non-crystalline In–Ga–Zn oxide with [In]:[Ga]:[Zn] = 2:1:1, 99 O atoms, pristine, quenched model 8 | r2SCAN (remark: not checked against measurements; a learned potential made the glass) | SD over atoms of the O 1s chemical shift (initial state): 0.37 eV | lowest O 1s binding energy relative to the mean over O atoms (initial state): -0.91 eV | highest O 1s binding energy shift from the atoms' average in the initial-state approximation: 1.08 eV